Task: estimate the HSE06 on r²SCAN geometries result for an O atom (bonded to 1 Ga and 2 Zn at 1.83 to 2.04 Å) in a-InGaZnO$_4$ at a low density of 5.24 g/cm³ (sample 6, generated by quenching, no defect introduced) (remark: such values missed their lab check; a learned potential made the glass; the sign means little, as η is near 1).
Answer: ¹⁷O C_Q 4.59 MHz